First-principles data

When TaCuAl [P-62m] is calculated with HSE06 (remark: doubtful: it includes the strain energy of another functional's geometry), the formation energy is -0.10 eV per atom. We ran r²SCAN on BaMgAu2 [R-3m] and found that its formation energy is -0.71 eV per atom.